Calculated properties

According to HISS, a Si vacancy with added 2 H near the interface of SiO2 on the polar faces of 4H-SiC (3.2 Å into the 4H-SiC from interface 1, the Si face, (0001), of 4H-SiC against SiO2) (remark: one site in one model; shallow levels aren't counted; a broken-symmetry spin state) has a q(E_F = E_VBM), 4H-SiC of 0.00 e and an equilibrium defect charge with E_F aligned to the bottom of the conduction band of 4H-SiC of -2 e.